{"formula": "Ni2PdIn2 intermetallic", "sg": "P3m1", "case": "at the lattice parameters of Ni2CuIn2", "xc": "DFT (PBEsol)", "single-crystal elastic constant C33 [GPa]": 318.1, "single-crystal elastic constant C44 [GPa]": 37.37, "ν (Hill average)": 0.365, "isotropic aggregate V_P [km/s]": 4.707, "speed of sound (shear waves, polycrystal) [km/s]": 2.170, "Debye temperature (elastic) [K]": 291.3}
{"formula": "TaSnSe2 (tantalum tin selenide)", "sg": "P63/mmc", "xc": "DFT (PBEsol)", "single-crystal elastic constant C33 [GPa]": 175.9, "single-crystal elastic constant C44 [GPa]": 7.36, "ν (Hill average)": 0.332}
{"formula": "Al5PtPd2 intermetallic", "sg": "I4/mmm", "xc": "DFT (PBEsol)", "single-crystal elastic constant C33 [GPa]": 187.7, "single-crystal elastic constant C44 [GPa]": 65.71, "ν (Hill average)": 0.321, "isotropic aggregate V_P [km/s]": 5.472, "speed of sound (shear waves, polycrystal) [km/s]": 2.807, "Debye temperature (elastic) [K]": 384.3}
{"formula": "CdHfO3", "sg": "R-3", "case": "on the lattice of CaHfO3", "xc": "DFT (PBEsol)", "single-crystal elastic constant C33 [GPa]": 173.7, "single-crystal elastic constant C44 [GPa]": 28.48, "ν (Hill average)": 0.360, "isotropic aggregate V_P [km/s]": 4.844, "speed of sound (shear waves, polycrystal) [km/s]": 2.267, "Debye temperature (elastic) [K]": 320.9}
{"formula": "AlW4", "sg": "I4/m", "xc": "DFT (PBEsol)", "single-crystal elastic constant C33 [GPa]": 427.2, "single-crystal elastic constant C44 [GPa]": 157.0, "ν (Hill average)": 0.291, "isotropic aggregate V_P [km/s]": 5.194, "speed of sound (shear waves, polycrystal) [km/s]": 2.822, "Debye temperature (elastic) [K]": 376.2}
{"formula": "Ca4SSe3", "sg": "R-3m", "xc": "DFT (r2SCAN)", "single-crystal elastic constant C33 [GPa]": 95.21, "single-crystal elastic constant C44 [GPa]": 43.82, "ν (Hill average)": 0.218, "isotropic aggregate V_P [km/s]": 5.457, "speed of sound (shear waves, polycrystal) [km/s]": 3.276, "Debye temperature (elastic) [K]": 366.7}
{"formula": "Zr2Au2C (zirconium gold carbide)", "sg": "R-3m", "case": "at the lattice parameters of Ti2Au2C", "xc": "DFT (r2SCAN)", "single-crystal elastic constant C33 [GPa]": 483.2, "single-crystal elastic constant C44 [GPa]": 118.2, "ν (Hill average)": 0.358, "isotropic aggregate V_P [km/s]": 5.374, "speed of sound (shear waves, polycrystal) [km/s]": 2.530, "Debye temperature (elastic) [K]": 346.1}
{"formula": "K5AgO2Se", "sg": "P4/mmm", "case": "on the lattice of K5AgO2Po", "xc": "DFT (r2SCAN)", "single-crystal elastic constant C33 [GPa]": 46.99, "single-crystal elastic constant C44 [GPa]": 7.87, "ν (Hill average)": 0.259, "isotropic aggregate V_P [km/s]": 3.604, "speed of sound (shear waves, polycrystal) [km/s]": 2.056, "Debye temperature (elastic) [K]": 217.7}
{"formula": "silver aluminum sulfide", "sg": "P3m1", "xc": "hybrid DFT (HSE06)", "single-crystal elastic constant C33 [GPa]": 183.2, "single-crystal elastic constant C44 [GPa]": 22.09, "ν (Hill average)": 0.317, "isotropic aggregate V_P [km/s]": 5.332, "speed of sound (shear waves, polycrystal) [km/s]": 2.762, "Debye temperature (elastic) [K]": 348.8}
{"formula": "LuTaN2 (lutetium tantalum nitride)", "sg": "P63/mmc", "xc": "DFT (PBEsol)", "single-crystal elastic constant C33 [GPa]": 544.9, "single-crystal elastic constant C44 [GPa]": 201.1, "ν (Hill average)": 0.217, "isotropic aggregate V_P [km/s]": 6.193, "speed of sound (shear waves, polycrystal) [km/s]": 3.724, "Debye temperature (elastic) [K]": 545.0}
{"formula": "Al4P3Bi", "sg": "I-42m", "case": "at the lattice parameters of Ga4P3Bi", "xc": "DFT (r2SCAN)", "single-crystal elastic constant C33 [GPa]": 118.1, "single-crystal elastic constant C44 [GPa]": 57.65, "ν (Hill average)": 0.263, "isotropic aggregate V_P [km/s]": 6.070, "speed of sound (shear waves, polycrystal) [km/s]": 3.442, "Debye temperature (elastic) [K]": 402.8}
{"formula": "Rh2Al2Si (rhodium aluminum silicide)", "sg": "P-3m1", "case": "at the lattice parameters of Co2Al2Si", "xc": "DFT (PBEsol)", "single-crystal elastic constant C33 [GPa]": 519.1, "single-crystal elastic constant C44 [GPa]": 122.1, "ν (Hill average)": 0.354, "isotropic aggregate V_P [km/s]": 7.941, "speed of sound (shear waves, polycrystal) [km/s]": 3.772, "Debye temperature (elastic) [K]": 542.3}
{"formula": "SnGe2O6", "sg": "P-31m", "xc": "DFT (PBEsol)", "single-crystal elastic constant C33 [GPa]": 297.6, "single-crystal elastic constant C44 [GPa]": 126.6, "ν (Hill average)": 0.271, "isotropic aggregate V_P [km/s]": 7.497, "speed of sound (shear waves, polycrystal) [km/s]": 4.205, "Debye temperature (elastic) [K]": 641.8}
{"formula": "Ag5PO4Te", "sg": "P4/nmm", "xc": "DFT (PBEsol)", "single-crystal elastic constant C33 [GPa]": 105.7, "single-crystal elastic constant C44 [GPa]": 31.56, "ν (Hill average)": 0.362, "isotropic aggregate V_P [km/s]": 3.859, "speed of sound (shear waves, polycrystal) [km/s]": 1.794, "Debye temperature (elastic) [K]": 239.8}
{"formula": "ZrPd5In intermetallic", "sg": "P4/mmm", "xc": "DFT (PBEsol)", "single-crystal elastic constant C33 [GPa]": 189.8, "single-crystal elastic constant C44 [GPa]": 80.75, "ν (Hill average)": 0.325, "isotropic aggregate V_P [km/s]": 4.758, "speed of sound (shear waves, polycrystal) [km/s]": 2.424, "Debye temperature (elastic) [K]": 314.5}
{"formula": "WPt2Al4 intermetallic", "sg": "R-3m", "xc": "DFT (PBEsol)", "single-crystal elastic constant C33 [GPa]": 286.2, "single-crystal elastic constant C44 [GPa]": 66.63, "maximum zone-centre vibrational frequency of the computational cell [cm-1]": 373.8, "ν (Hill average)": 0.313, "isotropic aggregate V_P [km/s]": 5.078, "speed of sound (shear waves, polycrystal) [km/s]": 2.650}